First-principles data

HfZr2Ru5Si2 (P4/mbm, tetragonal) by r²SCAN => nearest-neighbour Ru–Si distance 2.34 Å, nearest-neighbour Hf–Ru distance 2.74 Å, nearest-neighbour Zr–Si distance 2.79 Å
Sr2Pd4Sn3Sb (P-4m2) by r²SCAN => absolute value of eQV_zz/h at the antimony nucleus 238 MHz, highest ν_NQR(Sb) 71.5 MHz
Lu3TaO7 (C2221) by r²SCAN => elastic stiffness C44 104 GPa, elastic stiffness C55 105 GPa, elastic stiffness C66 76.6 GPa
Sc8CP3Se4 (R-3m, rhombohedral) by r²SCAN => shear modulus 69.8 GPa, Young's modulus of elasticity 170 GPa, Poisson's ratio σ 0.22, density ρ 4.31 g/cm³, bulk modulus 99.6 GPa, AU 0.18
Ca3Pt4Ge4 (Immm, orthorhombic) by r²SCAN => worst-axis ρ0λ 42.2 ×10⁻¹⁶ Ω m²
FeF3 (R-3) by r²SCAN+U+rVV10 => energy offset ΔE to the next same-spin valence band 0.00 eV
LiCa2Fe2N3 (C2/c) by r²SCAN => energy offset ΔE to the next same-spin valence band 0.73 eV
C10H14LiN5O3 (P-1, triclinic) by r²SCAN+rVV10 shifted to the HSE06 gap => long-wavelength index of refraction 1.61, optical dielectric constant 2.59, index of refraction at 589 nm 1.63, static electronic birefringence 0.228, double refraction for 589 nm light 0.248, Abbe number (νd) 37
TiPd4Au (Cmme, orthorhombic) by r²SCAN => plasma energy 2.82 eV, root mean square (RMS) electron velocity on the Fermi surface 2.67 ×10⁵ m/s, ρ·λ 19.5 ×10⁻¹⁶ Ω m², smallest principal plasma frequency 2.03 eV, ħω_p (max) 3.41 eV, ρ0λ along the best axis 15.2 ×10⁻¹⁶ Ω m²
BiRuSbO6 (P-31c) by r²SCAN => absolute value of eQV_zz/h at the ruthenium nucleus 202 MHz, highest ν_NQR(Ru) 60.7 MHz, Sb-site Vzz 5.62 ×10²¹ V/m², Sb quadrupolar asymmetry parameter ηQ 0.00, absolute value of eQV_zz/h at the antimony nucleus 73.8 MHz, highest ν_NQR(Sb) 22.1 MHz
BaPrCuTe3 (Cmcm, orthorhombic) by r²SCAN+rVV10 => absolute value of eQV_zz/h at the copper nucleus 3.80 MHz, highest ν_NQR(Cu) 1.99 MHz
BaGaSbF (P4/nmm) by r²SCAN+rVV10 => plasma energy 4.40 eV, root mean square (RMS) electron velocity on the Fermi surface 10.5 ×10⁵ m/s, ρ·λ 28.6 ×10⁻¹⁶ Ω m², smallest principal plasma frequency 1.16 eV, ħω_p (max) 5.33 eV, ρ0λ along the best axis 20.1 ×10⁻¹⁶ Ω m²